Calculated properties

periclase (MgO), Cu_Mg defect, charge 0, spin 1/2, about D4h symmetry, nucleus: Mg with 6 O at 2.09 to 2.17 Å, 4.2 Å from the atom with the most spin, mean of 2 alike / HSE06 / quadrupole coupling eQVzz/h of ²⁵Mg: 3.69 MHz / field-gradient asymmetry η: 0.00 / net spin on the atom (in its Voronoi cell): 0.004 electrons / net s spin on the atom (in its PAW sphere): 0.001 electrons / net p spin on the atom (in its PAW sphere): 0.001 electrons